SbInNi2O6 [R3], +2% isotropic strain within the (0001) plane; PBEsol; net spin moment 0.00 μB per atom
Fe2NiPtB4 [Pm]; PBEsol; net spin moment 0.04 μB per atom
HfWTi2O8 [P-4m2], +3% isotropic strain within the (110) plane; PBE; net spin moment 0.12 μB per atom
Nb2WCrN4 [Amm2], -1% isotropic strain within the (001) plane; PBEsol; net spin moment 0.17 μB per atom
perovskite RbMnF3 [Pm-3m], +2% biaxial strain in the (001) plane; r2SCAN0; net spin moment 0.00 μB per atom
PtMn3 [Pm-3m]; PBE; net spin moment 0.53 μB per atom
Hf2Ru2VN5 [I4/mmm]; PBEsol (remark: doubtful); net spin moment 0.09 μB per atom
MnFe2Pd4Ni5 [Pmm2]; LDA (VWN); net spin moment 1.17 μB per atom
AlVAs2I2 [Cm], -3% uniaxial strain parallel to [010]; PBE+D3(BJ); net spin moment 0.13 μB per atom
GdScFe4 [F-43m], at 12 GPa; PBEsol (remark: not the ground state); net spin moment 2.01 μB per atom
Ca2TiVO6 [P4/mmm], at 4.5 GPa; PBEsol (remark: doubtful); net spin moment 0.04 μB per atom
FeAl2B6 [C2/m]; PBEsol; net spin moment 0.22 μB per atom
CoAuAg6In4 [Cm]; LDA; net spin moment 0.08 μB per atom
TiVO4, sheet, biaxially strained in plane by -0.8%; PBE; net spin moment 0.17 μB per atom
LiCr3O8 [Pnnm]; PBEsol (remark: not the ground state); net spin moment 0.25 μB per atom
Na2BaV4O12 [P4/mmm]; r2SCAN; net spin moment 0.00 μB per atom
FePt2Ni [P4/mmm]; PBE; net spin moment 1.18 μB per atom
CoPdNi [P3m1], +3% biaxial strain in the (11-20) plane; PBEsol; net spin moment 0.92 μB per atom
VWTi2O8 [Pmmm]; PBEsol; net spin moment 0.12 μB per atom
FeNiN [P4/mmm], +0.5% isotropic strain within the (001) plane; PBEsol; net spin moment 0.76 μB per atom
Ba2Fe2OS2F2 [I4/mmm]; PBEsol; net spin moment 0.84 μB per atom
Bi2FeAlO6 [R3], +3% biaxial strain parallel to (0001), zero out-of-plane strain; r2SCAN (remark: not the ground state); net spin moment 0.50 μB per atom
Sr2RuNbO6 [P4/mcc]; PBE; net spin moment 0.06 μB per atom
Fe5CuSe6 [R-3]; PBE; net spin moment 0.82 μB per atom
Sr2MnVO6 [P4/mmm]; PBE; net spin moment 0.28 μB per atom
PtNi3 [C2/m]; PBE; net spin moment 0.56 μB per atom [lab value: Ni0.75Pt0.25 (alloy): saturation moment per atom 0.44 μB]
VAsBr [Cmmm], at 4 GPa; HSE03; net spin moment 0.12 μB per atom
LaFeO3 (lanthanum iron oxide) [R-3c], at 3 GPa; PBE; net spin moment 0.55 μB per atom [lab value: LaFeO3 (orthorhombic perovskite, Pnma) at ambient pressure: saturation moment per atom 0.0088 μB (single crystal, in a saturating field, weak ferromagnetic moment of canted antiferromagnet)]
Fe6ZnSn [P2/m]; LDA; net spin moment 1.81 μB per atom
RuFe2Ni [P4/mmm]; PBEsol; net spin moment 1.28 μB per atom
FePt3Ni2 [Pmmm], +0.5% isotropic strain within the (001) plane; PBE; net spin moment 0.91 μB per atom
BaCoAgIn2 [I4mm]; PBE (remark: doubtful); net spin moment 0.14 μB per atom